vacuum-separated ZrO2 (100) slab containing 8 cation planes and constructed from the non-centrosymmetric orthorhombic structure (space group Pca2_1), polar axis along c, in-plane lattice parameters relaxed, areas refer to the as-cut cell, clean surfaces by r²SCAN on r²SCAN+rVV10 geometries (remark: not checked against measurements; the film left that phase as it relaxed, and what it became depends on the search) => excess energy per surface area (mean of both faces, relative to the crystal) 1.184 J/m², energy relative to the bulk monoclinic (P21/c) phase 287.8 meV per cation, magnitude of the difference between its faces' vacuum levels 0.00 eV
a free-standing (101) film of 2 cation layers cut from tetragonal (P42/nmc) HfO2, indexed on a 3.6 × 3.6 × 5.2 Å cell, with 4 × (O replaced by 2 F) on each face per 45 Å² cell by r²SCAN on r²SCAN+rVV10 geometries (remark: not checked against measurements; the film left that phase as it relaxed, and what it became depends on the search; the phase may yet survive in DFT) => excess energy per surface area (mean of both faces, relative to the crystal and free HF and H2O at 0 K) -1.341 J/m², energy relative to the bulk monoclinic (P21/c) phase and free HF and H2O at 0 K -787.8 meV per cation, energy change from the bare film (per O replaced by 2 F, taking up HF and giving off H2O, negative if favorable) -1.806 eV, magnitude of the difference between its faces' vacuum levels 0.00 eV
vacuum-separated Hf0.5Zr0.5O2 (010) slab containing 2 cation planes and constructed from the non-centrosymmetric orthorhombic structure (space group Pca2_1), polar axis c, Hf and Zr in alternate planes, in-plane lattice relaxed, with areas as cut, bare by r²SCAN on r²SCAN+rVV10 geometries (remark: not checked against measurements; the film left that phase as it relaxed, and what it became depends on the search) => excess energy per surface area (mean of both faces, relative to the crystal) 1.685 J/m², energy relative to the bulk monoclinic (P21/c) phase 1451.8 meV per cation, magnitude of the difference between its faces' vacuum levels 0.00 eV